Simulation summary

Compound & Symmetry & System & Functional & Remark & Result \\
\hline
Co3Fe2Ni & Pmm2 & - & r2SCAN & - & net magnetic moment μ 1.92 μ_B/atom \\
V3MoO8 & Immm & - & PBEsol & - & net magnetic moment μ 0.34 μ_B/atom \\
Cd$_{8}$Se$_{4}$Te$_{3}$S & No. 160 & - & PBE & - & average volume per atom 31.6 Å3/atom \\
HfSi$_{7}$C$_{8}$ & No. 6 & neutral missing C atom (VC) (site 7 of 8), 32-atom supercell & PBEsol & doubtful: the moment doesn't fit the electron count, so bands are partly filled on this k-mesh & net spin magnetization integrated over the cell 0.618 μ_B; largest atomic spin magnetic moment 0.033 μ_B \\
(100) SnSi$_{2}$Ge$_{3}$ surface & No. 119 & H-passivated thin film, t = 6.1 Å & PBE & - & electron affinity χ 3.40 eV \\
HfSSe & No. 156 & isolated sheet, 5 layers thick & HSE06@PBE & - & IP 6.14 eV \\
(10$\bar{1}$0) SbTe surface & No. 164 & 8.7 Å slab & PW91 & doubtful: it includes the strain energy of another functional's geometry & surface energy 0.45 J m⁻² \\
Al3As2Sb & P3m1 & - & LDA & - & computed largest gap near E$_{F}$ 0.334 eV; computed ε(lowest unoccupied) − ε(highest occupied) 0.334 eV \\